First-principles data

lithium magnesium osmium oxide (Li3Mg2OsO6) in C2/m by r2SCAN meta-GGA -> Vzz(Os) 3.19 ×10²¹ V/m², quadrupole asymmetry parameter for osmium 0.43
europium tin iodide (Eu3SnI8) in R-3m by r2SCAN+U -> ΘCW 6.1 K
SrLa2Sb2 in P4/mbm by r2SCAN+rVV10 -> Vzz(Sb) -1.47 ×10²¹ V/m², quadrupole asymmetry parameter for antimony 0.51, Sb quadrupolar coupling magnitude 19.2 MHz, highest pure quadrupole resonance frequency of antimony 5.52 MHz
intermetallic Y5IrAu2 in Pbam by r2SCAN meta-GGA -> Vzz(Ir) 45.6 ×10²¹ V/m², quadrupole asymmetry parameter for iridium 0.50, Ir quadrupolar coupling magnitude 901 MHz, highest pure quadrupole resonance frequency of iridium 469 MHz, Vzz(Au) -26.9 ×10²¹ V/m², quadrupole asymmetry parameter for gold 0.46
yttrium iridium germanide (YIrGe2) in Immm, n-type carriers by r2SCAN+SOC (remark: The undoped crystal's own electrons and holes change the coefficient by 10 μV/K or more up to 10²¹ per cm³ at 300 K, up to 10²¹ at 600 K and up to 10²¹ at 900 K, and the second set's often at heavier doping and lower temperature too. Those values hang on the overlap, and on giving electrons and holes the same relaxation time. HSE06 gives these bands no gap) -> (PF/τ)_max (300 K) 0.39 ×10¹⁰ W/(m K² s), (PF/τ)_max (600 K) 1.5 ×10¹⁰ W/(m K² s)
rubidium mercury tin bromide (Rb2HgSnBr6) in R-3 by r2SCAN+rVV10 -> Vzz(Hg) 2.25 ×10²¹ V/m², quadrupole asymmetry parameter for mercury 0.00
marcasite FeS2 in Pnnm by r2SCAN+SOC (remark: The undoped crystal's own electrons and holes change the coefficient by 10 μV/K or more up to 10¹⁸ per cm³ at 900 K, and the second set's often at heavier doping and lower temperature too. Those values hang on the gap, and on giving electrons and holes the same relaxation time. r2SCAN usually makes a gap too narrow. HSE06 gives these bands a gap of 2.23 eV) -> 600 K thermoelectric power (TEP) without doping -124 μV K⁻¹
lithium barium antimonide (Li4Ba3Sb4) in Immm by r2SCAN+SOC (remark: The undoped crystal's own electrons and holes change the coefficient by 10 μV/K or more up to 10²⁰ per cm³ at 300 K, up to 10²⁰ at 600 K and up to 10²⁰ at 900 K, and the second set's often at heavier doping and lower temperature too. Those values, of which some even have their sign reversed, hang on the overlap, and on giving electrons and holes the same relaxation time. r2SCAN can close a real gap. HSE06 gives these bands a gap of 0.02 eV) -> 300 K thermoelectric power (TEP) without doping 3 μV K⁻¹
sodium titanium oxide (Na4Ti5O12) in C2/m, holes in the valence band by HSE06+SOC -> (PF/τ)_max (600 K) 20 ×10¹⁰ W/(m K² s), (PF/τ)_max (900 K) 28 ×10¹⁰ W/(m K² s)
Sr4InGa in P-1 by r2SCAN meta-GGA -> Vzz(In) 11.7 ×10²¹ V/m², quadrupole asymmetry parameter for indium 0.68, In quadrupolar coupling magnitude 219 MHz, highest pure quadrupole resonance frequency of indium 35.1 MHz, Vzz(Ga) 5.29 ×10²¹ V/m², quadrupole asymmetry parameter for gallium 0.94
C2H8Cl2MnN4O2 in Iba2 by r2SCAN+rVV10 -> u_rms(O) along a at 298 K 0.129 Å, rms displacement of O along the b axis at 298 K 0.115 Å, rms thermal displacement of O atoms parallel to c at 298 K 0.193 Å, u_rms(N) along a at 298 K 0.158 Å, rms displacement of N along the b axis at 298 K 0.147 Å, rms thermal displacement of N atoms parallel to c at 298 K 0.216 Å
Cs2Ni2US4 in C2/m by r2SCAN meta-GGA -> centre of gravity of the occupied U 5f states with respect to the Fermi energy -0.92 eV, S 3p orbital occupancy per atom 4.8, centre of gravity of the occupied S 3p states with respect to the Fermi energy -4.00 eV
intermetallic Zr2Pd3Au in P4mm by r2SCAN meta-GGA -> Vzz(Au) -18.0 ×10²¹ V/m², quadrupole asymmetry parameter for gold 0.00, Au quadrupolar coupling magnitude 238 MHz, highest pure quadrupole resonance frequency of gold 119 MHz
intermetallic Ta2Ni9Au in P4/mmm, Au-197 Moessbauer spectrometry by r2SCAN meta-GGA -> Au Mössbauer ΔEQ -0.20 mm/s, Vzz(Au) -1.89 ×10²¹ V/m², quadrupole asymmetry parameter for gold 0.00
NiAs-type titanium monoantimonide by r2SCAN meta-GGA -> Ti root mean square displacement (1D RMSD) at 298 K 0.085 Å, Sb root mean square displacement (1D RMSD) at 298 K 0.079 Å
rhombohedral lanthanum aluminum oxide in R-3c, Hf dopant on an Al site complexed with a N dopant on an O site (HfAl–NO) by PBE0 (remark: Hf_Al–N_O(+5) is lower with its parts further apart; Hf_Al–N_O(+5) may not be converged; Hf_Al–N_O(+4) has rearranged away from the named sites; Hf_Al–N_O(+4) may not be converged) -> E(+5/+4) - E_VBM 0.61 eV
Ga2Al2As2O9 in Pbam, O vacancy (VO), 2c site at fractional coordinates (0, 0.5, 0), growth optimized for forming this defect by r2SCAN with HSE06 band edges -> formation energy at the VBM for charge state +1 0.62 eV
intermetallic La5Ir2Au in I4/mcm by r2SCAN meta-GGA -> Au quadrupolar coupling magnitude 136 MHz, highest pure quadrupole resonance frequency of gold 67.9 MHz
Ga2AlSb3 in I-4m2 by r2SCAN+rVV10 -> Ga root mean square displacement (1D RMSD) at 0 K 0.045 Å, Al root mean square displacement (1D RMSD) at 0 K 0.054 Å, Sb root mean square displacement (1D RMSD) at 0 K 0.039 Å
LaIrCN in P4/nmm, 193Ir Mössbauer spectrum by r2SCAN meta-GGA -> Ir Mössbauer ΔEQ 2.00 mm/s, Vzz(Ir) 12.9 ×10²¹ V/m², quadrupole asymmetry parameter for iridium 0.00
Sr3V2O3S4 in P63 by r2SCAN meta-GGA -> Sr root mean square displacement (1D RMSD) at 298 K 0.115 Å, V root mean square displacement (1D RMSD) at 298 K 0.092 Å, O root mean square displacement (1D RMSD) at 298 K 0.122 Å, S root mean square displacement (1D RMSD) at 298 K 0.107 Å
intermetallic Ni4Rh3Ir in C2/m, Ir-193 Moessbauer spectrometry by r2SCAN meta-GGA -> Ir Mössbauer ΔEQ 0.07 mm/s, Vzz(Ir) 0.46 ×10²¹ V/m², quadrupole asymmetry parameter for iridium 0.57
SrAg2GeSe2S2 in C2 by r2SCAN meta-GGA -> u_rms(Ge) along a at 298 K 0.103 Å, rms displacement of Ge along the b axis at 298 K 0.097 Å, rms thermal displacement of Ge atoms parallel to c at 298 K 0.108 Å, u_rms(Se) along a at 298 K 0.131 Å, rms displacement of Se along the b axis at 298 K 0.114 Å, rms thermal displacement of Se atoms parallel to c at 298 K 0.118 Å
hexagonal RbMgF3 in P63/mmc, interstitial Rb, in the growth that favours it most by r2SCAN with HSE06 band edges -> formation energy at the VBM for charge state +1 -2.48 eV
K2OsO2Br4 in I4/mmm by r2SCAN+rVV10 -> Os quadrupolar coupling magnitude 1586 MHz, highest pure quadrupole resonance frequency of osmium 793 MHz
indium metaphosphate (InP3O9) in Cc by r2SCAN meta-GGA -> In root mean square displacement (1D RMSD) at 298 K 0.079 Å, P root mean square displacement (1D RMSD) at 298 K 0.080 Å, O root mean square displacement (1D RMSD) at 298 K 0.112 Å
sodium thallium gadolinium fluoride (NaTl2GdF6) in I4/m by r2SCAN+SOC -> orbital contribution to the Gd magnetic moment with spins oriented along the c axis 0.016 Bohr magnetons, orbital moment μL of Gd with magnetisation parallel to [110] 0.016 Bohr magnetons
intermetallic MoPd9Au2 in P4/mmm, Au-197 Moessbauer spectrometry by r2SCAN meta-GGA -> Au Mössbauer ΔEQ 0.30 mm/s, Vzz(Au) 2.86 ×10²¹ V/m², quadrupole asymmetry parameter for gold 0.00
chromium manganese tin nitride (Cr2MnSnN) in P4/mmm by r2SCAN+SOC -> orbital contribution to the Cr magnetic moment with spins oriented along the c axis -0.014 Bohr magnetons, orbital contribution to the Mn magnetic moment with spins oriented along the c axis 0.020 Bohr magnetons, orbital moment μL of Cr for b-axis magnetisation -0.006 Bohr magnetons, orbital moment μL of Mn for b-axis magnetisation 0.008 Bohr magnetons
cerium tribromide (CeBr3) in Cmcm by r2SCAN+rVV10 shifted to the HSE06 gap -> long-wavelength refractive index 1.91, electronic part of the relative permittivity (εel) 3.64, real refractive index (589 nm) 1.94, birefringence Δn at long wavelengths 0.073, optical anisotropy Δn (589 nm) 0.078, Abbe no. 42 [experimental value: CeBr3 (P63/m): refractive index = 1.9 (single crystal, at 371 nm)]
intermetallic Fe4Pd15Pt in P4/mmm by r2SCAN+SOC -> orbital contribution to the Pt magnetic moment with spins oriented along the c axis 0.093 Bohr magnetons, orbital moment μL of Pt with magnetisation parallel to [110] 0.106 Bohr magnetons
Ca2IrPt3Ga4 in P-4m2 by r2SCAN meta-GGA -> Vzz(Ir) 16.6 ×10²¹ V/m², quadrupole asymmetry parameter for iridium 0.00